{"compound": "InGaZnO₄ (amorphous, quench rate = 270 K/ps)", "system": "O atom (neighbours Zn at 2.00 Å (which has 4 O), In at 2.04 Å (5 O), Ga at 2.04 Å (5 O), In at 2.33 Å (5 O); 2.92 Å from the defect) at an O vacancy (charge 0; the missing O was bonded to 2 In and 2 Zn; nearest metals Zn at 1.7 Å, In at 1.9 Å, In at 2.1 Å, Zn at 2.6 Å and Zn at 3.2 Å), smeared by 1 eV, energy axis anchored to the peak position measured for ZnO", "method": "LAK with a full core hole on r2SCAN geometries", "remark": "not checked against measurements; a learned potential made the glass", "O K-edge XANES peak height (absolute cross section, peak 1 of 4) [Mb]": 0.59, "O K-edge XANES peak height (absolute cross section, 2nd of 4 peaks) [Mb]": 0.59, "O K-edge XAS peak height (absolute cross section, 3rd of 4 peaks) [Mb]": 0.90, "O K-edge absorption cross section at the 4th of 4 peaks [Mb]": 0.41}